Computed values

formula  theory  Ta–H distance in the product (broken bond) [angstrom]  MBO of the broken Ta–H bond in the product  Ta-Si distance in the product (new bond) [angstrom]  product Mayer bond order for the newly created Ta–Si bond  Si-H distance in the product (new bond) [angstrom]  product Mayer bond order for the newly created Si–H bond
gas-phase insertion TaH3Cp2 + SiF2 → TaH2(SiHF2)Cp2  ωB97X-D3(BJ)  3.46  0.00  2.51  0.95  1.49  0.92